Computed values

An O atom (bonded to 1 In and 2 Ga; 3.59 Å from the defect) at an O vacancy holding one H (charge +1; as H on metal; the missing O was bonded to 1 Ga and 3 Zn; nearest metals Zn at 1.7 Å, Zn at 1.9 Å, Zn at 2.1 Å, Ga at 2.7 Å and In at 3.5 Å) in amorphous mixed oxide of indium, gallium and zinc in the atomic proportions 1:2:1 was studied in r2SCAN meta-GGA (remark: such values missed their lab check; a learned potential made the glass), where its NQCC C_Q for ¹⁷O equals 5.21 MHz and its asymmetry parameter η of the electric field gradient tensor equals 0.45.

Within rev-vdW-DF2, a 5-atom Pt cluster on bare monoclinic HfO2(-111) (lowest form found, unreacted with the surface) (remark: the same calculation in r2SCAN+rVV10 missed its lab check; the program warned about an electronic state) is found to have a binding energy per atom relative to free atoms (positive = bound) of 4.34 eV.

Within r2SCAN meta-GGA, an O atom (bonded to 2 In and 2 Ga; 3.67 Å from the defect) at an O vacancy holding one H (charge +1; as H on metal; the missing O was bonded to 3 In and 1 Zn; nearest metals In at 2.0 Å, In at 2.2 Å, Zn at 2.3 Å, In at 2.4 Å and Zn at 3.2 Å) in amorphous mixed oxide of indium, gallium and zinc in the atomic proportions 4:1:1 (remark: not checked against measurements; a learned potential made the glass; without the cell's charged background, about 0.2 eV higher per unit of positive charge; with the core hole its sign may differ) is found to have an initial-state O 1s core-level binding energy shift relative to the O average in the defect-free film of 0.67 eV and an initial-state chemical shift of the O 1s XPS binding energy from the same atom's defect-free value of 0.15 eV.

Within r2SCAN meta-GGA, w-Zn0.67Mg0.33O with 4.17% Ce and 4.17% compensating vacancies on the cation sublattice (unstressed, disorder represented by a single Zn28Mg16Ce2O48 quasirandom cell) (remark: the same calculation in HSE06 missed its lab check) is found to have a calculated band gap Eg (counting any defect levels) of 1.6 eV.

O-vacancy defect in an a-Ga-Zn-O film composition of Ga:Zn = 1:1 (atomic) (simulation cell of 162 atoms, sample ID 6) was studied in HSE06 + transition-state theory with r2SCAN prefactors (remark: a learned potential made the glass; not checked against measurements), where its activation energy of the defect's diffusivity at charge +2, 100 to 400 °C equals 1.57 eV and its base-10 logarithm of the diffusivity prefactor D0 in cm²/s in the +2 charge state, 100–400 °C equals -2.5.

the aqueous oxidation of the Si-Si bond of Si(OH)2F-SiH3 (a cluster model of silicon) by H2O2 (3 further explicit waters, etchant at 1 mol/L, multistep oxidation) was studied in ωB97M-V/C-PCM//B3LYP-D4 (remark: this method missed its lab check), where its Gibbs free energy of the reactant complex relative to the separated reactants at 25 °C equals 18.2 kJ/mol, its relative Gibbs energy of the intermediate adduct (25 °C, separated reactants taken as zero) equals 56.1 kJ/mol, its ΔG‡ of TS2 for Si–O formation with Si–Si cleavage, O–O cleavage and H transfer at 25 °C, measured from the separated reactants equals 87.7 kJ/mol and its ΔG of the product complex vs. separated reactants (25 °C) equals -539.6 kJ/mol.

the reaction HI* + O* → OH* + I* on Al-terminated γ-TiAl(110) was studied in optB88-vdW//rev-vdW-DF2 (remark: the same calculation in rev-vdW-DF2 missed its lab check), where its activation barrier with respect to the separately adsorbed reactants equals 0.14 eV.

Within r2SCAN meta-GGA, Sn_Ga + F near the interface of amorphous Al2O3 on amorphous InGaZnO4 (z = 0.6 Å into amorphous InGaZnO4, with z = 0 at interface 1) (remark: one site in one model; includes a wider rearrangement of the stack; not checked against measurements) is found to have a binding energy of F relative to a free F atom (positive if bound), charge state +1 before and after binding of 1.15 eV.